Computed values

bare Ru(0001) versus methylated amorphous SiO2 (a model of SiOCH), with 2.8 Si-CH3 and 1.4 OH per nm², initial uptake of bis(ethylcyclopentadienyl)ruthenium after the inhibitor acetylacetone (enol) (100 Pa; a full layer wherever it stays), p_precursor = 10 Pa; transition-state theory on optB88-vdW//r2SCAN+rVV10 (no better than guessing on published processes) (remark: r2SCAN+rVV10 missed its lab check on sticking probabilities; first steps on ideal surfaces, not a film's selectivity; one patch of a glass that a learned potential made; the slab may have a lower form; this approach missed its lab check on selectivity; uptake on Ru(0001) is rough; uptake on SiOCH may be too high); lg of the substrate-to-substrate uptake rate ratio, Ru(0001) divided by SiOCH, T = 250 °C: 11.4; lg of the substrate-to-substrate uptake rate ratio, Ru(0001) divided by SiOCH, T = 350 °C: 8.7